Computed values

Q: What does HSE06 (partly with r²SCAN force constants) + T-matrix and Boltzmann transport give for Nb at the Si position (Nb_Si) in 4H-silicon carbide (4H polytype, quasi-cubic (k) Si site, charge -1, 2 unpaired electrons, no free-carrier scattering, 1e20 defects/cm³) (remark: the same calculation in r2SCAN missed its lab check on dopants that give free carriers; the defect's scattering is probably a little low; leaves out scattering by the defect's spin or reorientation; rough, as its electronic state depends on the k-points)?
A: The 300 K lattice thermal conductivity k_⊥c is 178 W m⁻¹ K⁻¹ and the lattice contribution to the thermal conductivity in the c direction at room temperature is 154 W m⁻¹ K⁻¹.